Formula & Space group & Case & Method & Remark & Result \\
\hline
amorphous phase of In-Ga-Zn-O with 1:3:6 cation stoichiometry & - & random O atom, defect-free & r²SCAN with half a core hole & such values missed their lab check; a learned potential made the glass & centroid of the O K-edge absorption (over 528 to 548 eV, with 1 eV broadening, calibrated to ZnO's measured peak, mean over the 8 sites where it's bonded to 2 Ga and 1 Zn) 539.10 eV; centroid of the O K-edge absorption (over 528 to 548 eV, with 1 eV broadening, calibrated to ZnO's measured peak, mean over the 3 sites where it's bonded to 2 Ga and 2 Zn) 538.96 eV; centroid of the O K-edge absorption (over 528 to 548 eV, with 1 eV broadening, calibrated to ZnO's measured peak, mean over the 9 sites where it's bonded to 1 Ga and 2 Zn) 539.04 eV; centroid of the O K-edge absorption (over 528 to 548 eV, with 1 eV broadening, calibrated to ZnO's measured peak, mean over the 9 sites where it's bonded to 1 Ga and 3 Zn) 539.06 eV; centroid of the O K-edge absorption (over 528 to 548 eV, with 1 eV broadening, calibrated to ZnO's measured peak, mean over the 3 sites where it's bonded to 1 In and 2 Ga) 539.00 eV; centroid of the O K-edge absorption (over 528 to 548 eV, with 1 eV broadening, calibrated to ZnO's measured peak, mean over the 6 sites where it's bonded to 1 In, 1 Ga and 1 Zn) 538.73 eV \\
alpha-Al2O3 & R-3c & interstitial Au atom (Au_i), charge 0, spin 1/2, about C1 symmetry, nucleus: Al with 5 O at 1.77 to 1.99 Å, 2.41 Å from the atom with the most spin & HSE06 & this charge is never the stable one; the isotropic part lacks core polarization & isotropic ²⁷Al hyperfine coupling a 68.9 MHz; axial ²⁷Al hyperfine coupling b (A∥ = a + 2b) 4.54 MHz \\
non-crystalline In-Zn oxide of metal composition In:Zn = 1:1 & - & In atom (bonded to 5 O; to 6 O without the defect; 2.52 Å from the defect) at an O vacancy (charge +2; the missing O was bonded to 4 In; nearest metals In at 2.3 Å, In at 2.5 Å, In at 2.7 Å, In at 2.8 Å and Zn at 3.1 Å) & LAK on r²SCAN geometries & such values missed their lab check, which had only other elements; a learned potential made the glass; includes a lasting rearrangement of the glass; the sign means little, as η is near 1 & quadrupole coupling C_Q of ¹¹⁵In -178 MHz \\
non-crystalline Ga-Zn oxide of metal composition Ga:Zn = 1:1 & - & O atom (bonded to 1 Ga and 3 Zn; 2.57 Å from the defect) at an O vacancy (charge 0; the missing O was bonded to 2 Ga and 2 Zn; nearest metals Ga at 1.2 Å, Ga at 1.6 Å, Zn at 2.4 Å, Zn at 2.4 Å and Zn at 3.4 Å) & r2SCAN & such values missed their lab check; a learned potential made the glass & quadrupole coupling C_Q of ¹⁷O -3.07 MHz; field-gradient asymmetry η 0.60 \\
bare GaN(10-10) & - & Si atom (bonded to 3 Cl and Si, and to N of the surface) of intact adsorbed Si2Cl6, coverage 1.01 per nm² & r²SCAN on r²SCAN+rVV10 geometries & partly dissociated, with a bond stretched by over 18%; at best metastable, as a reacted form is lower & Bader charge of Si (ground state) 2.62 e; Bader charge of Si (with the core hole, counting its charge) 1.62 e; adsorbate's gain of Bader electrons with the core hole (which overstates the charge transfer) 0.44 \\
diffusion of the Ni self-interstitial along the coincidence interface of NiAl(110) with O-terminated α-quartz SiO2(0001) & - & matched at 15:8 surface cells, rotated by 30°, SiO2 strained by 2.9% and 0.8% & PBEsol & the same calculation in r2SCAN missed its lab check; an idealized interface; metastable, as the host can rebuild around the defect & migration barrier (along [001]) 2.07 eV; migration barrier (along [1-10]) 2.09 eV; migration barrier in the easiest direction minus the bulk's 1.88 eV; migration barrier in the easiest direction minus the bulk's, plus the segregation energy -1.71 eV \\
non-crystalline Ga-Zn oxide of metal composition Ga:Zn = 5:1 & - & Ga atom (bonded to 4 O; 2.82 Å from the defect) at an O vacancy with one H 2.9 Å away (charge -1; as H on metal; the missing O was bonded to 3 Ga; the metals nearest to the vacant site are Ga at 1.5 Å, Ga at 1.6 Å, Ga at 2.1 Å, Ga at 3.1 Å and Ga at 3.5 Å) & r2SCAN & not checked against measurements; a learned potential made the glass; metals trap two of the electrons; without the cell's charged background, about 0.2 eV higher per unit of positive charge; with the core hole its sign may differ & initial-state Ga 1s binding-energy shift (relative to its element's mean in the defect-free film) 0.20 eV; initial-state Ga 1s binding-energy shift (relative to the same atom without the defect) -0.21 eV \\
Si-Si bond rupture of SiHF-Si under attack by HF2⁻ (with NH4⁺) in aqueous solution, on an edge of a ten-atom cage of silicon with H caps, as on a (100) face (cluster model) & - & 3 further explicit waters, etchant at 1 mol/L, its parts already together, associative path & r²SCAN-D4/SMD//B3LYP-D4 & this method missed its lab check & Gibbs energy of the reactant complex relative to the separated reactants (25 °C) 20.5 kJ/mol; Gibbs energy of the first transition state relative to the separated reactants (Si-F forms and H transfer, 25 °C) 33.5 kJ/mol; Gibbs energy of the first intermediate relative to the separated reactants (adduct, 25 °C) 18.3 kJ/mol; Gibbs energy of the second intermediate relative to the separated reactants (with the bond broken and a new group on the center, 25 °C) 59.9 kJ/mol; Gibbs energy of the third transition state relative to the separated reactants (Si-O forms and H transfer, 25 °C) 52.4 kJ/mol; Gibbs energy of the product complex relative to the separated reactants (25 °C) -79.3 kJ/mol \\
Ti diffusion along the Ru(0001)/N-terminated TiN(111) coincidence interface & - & matched at 16:13 surface cells, rotated by 13.9°, TiN strained by 0.3% and 0.3% & RPBE & the same calculation in r2SCAN missed its lab check; an idealized interface & activation energy including any defect formation (along [2-1-10]) 3.33 eV; activation energy including any defect formation (along [01-10]) 3.33 eV; activation energy in the easiest direction minus the bulk's -1.40 eV; activation energy in the easiest direction minus the bulk's, plus the segregation energy -3.47 eV \\
reaction NiCp(NO)* → Ni(Cp)* + NO* on Al/Ni-terminated NiAl(110) precovered with 22.4 Ni per nm² & - & 0.94 nm² cell & optB88-vdW//rev-vdW-DF2 & the same calculation in rev-vdW-DF2 missed its lab check on clean surfaces' barriers; the surface itself rearranges; the layer rearranges into a higher form than its reference, and a lower one may exist & energy of the transition state relative to the gas-phase reactant -3.27 eV \\
a-InGaZnO4 (cooling rate 3 K/ps) & - & O atom (bonded to 3 In and 1 Zn; 2.84 Å from the defect) at an O vacancy (charge +2; the missing O was bonded to 2 In and 2 Zn; nearest metals Zn at 2.1 Å, In at 2.2 Å, In at 2.3 Å, Zn at 2.5 Å and Ga at 2.7 Å) & HSE06 on r²SCAN geometries & such values missed their lab check; a learned potential made the glass; includes a lasting rearrangement of the glass & quadrupole coupling C_Q of ¹⁷O 1.73 MHz \\
non-crystalline Ga-Zn oxide of metal composition Ga:Zn = 1:5 & - & O atom (bonded to 4 Zn at 1.96 to 2.02 Å), defect-free, quenched sample 7 & r2SCAN & such values missed their lab check; a learned potential made the glass & quadrupole coupling C_Q of ¹⁷O -2.48 MHz; field-gradient asymmetry η 0.19 \\